Computed values

Compound	System	Theory	Spin multiplicity of the lowest electronic state
gaseous BMeBr⁻	anion of: bromo(methyl)boron	ωB97M-V//ωB97X-D3(BJ)	1